Calculations on atomic F adsorbed on amorphous SiO2 with 4.1 F per nm² (coverage 0.69 per nm²) with RPBE-D3//r2SCAN+rVV10 (remark: not checked against measurements; one small patch, and a learned potential made the glass; the surface is metastable, as it has a lower form; a bond of the surface opens) yield an adsorbate binding energy Eb (more negative = stronger binding) of -1.77 eV and an Ead referenced to 0.5 F₂ of -0.79 eV.